1. surface-hydroxylated m-HfO2(-111) (2.3 OH_t and 2.3 OH_br per nm²), C atom (bonded to 3 H and C; one of 6 alike) of intact adsorbed W(NtBu)2(NMe2)2, surface coverage 0.57 nm⁻²: r2SCAN ΔSCF on r2SCAN+rVV10 geometries (remark: not checked against measurements; at best metastable, as a reacted form is lower) core-level C 1s binding-energy shift (relative to C bonded to 3 H and C in gaseous W(NtBu)2(NMe2)2) 0.11 eV, initial-state part of the C 1s shift (relative to C bonded to 3 H and C in gaseous W(NtBu)2(NMe2)2) 0.76 eV, final-state (screening) part of the C 1s shift (relative to C bonded to 3 H and C in gaseous W(NtBu)2(NMe2)2) -0.65 eV
2. amorphous In-Zn-O with In:Zn = 1:2, Zn atom (with a share of the trapped electrons; neighbours O at 1.96, 1.99 and 2.00 Å; nearest metal Zn at 2.72 Å; 3.24 Å from the defect) at an O vacancy holding one H (charge -1; as H on metal; the missing O was bonded to 2 In and 2 Zn; nearest metals Zn at 1.9 Å, In at 2.1 Å, In at 2.3 Å, Zn at 2.7 Å and Zn at 3.2 Å): r2SCAN meta-GGA (remark: a learned potential made the glass; it may ionize in a larger cell; metals trap two of the electrons, and in HSE06 such forms are almost never as stable as charge +1) excess s-electron population in the atomic sphere over that of the same atom in the absence of the defect 0.05
3. (101)-oriented alpha-cristobalite SiO2 with 4.9 Q3 Si-OH surface sites per nm², band of the bend of OH bonded to Si (the lower in wavenumber of 2 such; one mode per cell) at the reacting site after the step O-HfI3* + H2S → O-HfI2(SH)* + HI (earlier: HfI4 binds at O-H and loses I as HI), in-plane cell area of 1.6 nm²: r2SCAN+rVV10 (remark: the product may have lower forms) portion of the band attributable to the stated motion 72 %
4. hydroxylated α-Al2O3(0001) (15.3 bridging OH/nm²), C atom (in C2H5Ga; bonded to 3 H and C) of the adsorbed product of the step O-H* + O-GaEt2* → (O)2GaEt* + C2H6 (earlier: GaEt3 binds at O-H and loses Et as C2H6), surface coverage 0.73 nm⁻²: HSE06 ΔSCF on r2SCAN+rVV10 geometries (remark: not checked against measurements; the product may have lower forms) C 1s CLS (zero at C attached to 3 H and C in gas-phase Et3Ga) -0.86 eV